First-principles data

According to r2SCAN, MoIr2Co (I4/mmm, #139) has a lattice constant a of 3.832 Å, a lattice constant c of 7.498 Å, a density of 16.27 g/cm³, a mean distance to the nearest neighbour of 2.680 Å and a shortest distance between two atoms of 2.680 Å.